compound & space group & functional & calculated bandgap [eV] \\
\hline
ZrIr2SnSb2 & P-4m2, No. 115 & r2SCAN+rVV10 & 0.00 \\